First-principles data

## AlB2-type titanium diboride (#191), at 7.5 GPa
MS2 results
density of electronic states g(E) within roughly 0.2 eV on either side of the Fermi level: 0.125 states/eV per atom

## AlAsGa₂P₂ (#119)
WC results
remark: doubtful
electron effective mass: 0.13 mₑ

## rhombohedral BaTiO3 (R3m)
DFT (PBEsol) results
remark: doubtful
hole eff. mass (directional harmonic avg.): 1.194 mₑ

## cubic cesium cadmium trichloride
PBEsol+D3 results
remark: doubtful
hole eff. mass (directional harmonic avg.): 0.549 mₑ